Calculated properties

Calculations on ordered In0.5Al0.5P (space group P-4m2) (uniaxially strained by -2% along [001]) with DFT (PBEsol) yield an atomic volume of 22.6 Å^3/atom. Calculations on a sheet of SnSiCS with r2SCAN meta-GGA (remark: doubtful) yield an ionization potential of 4.29 eV.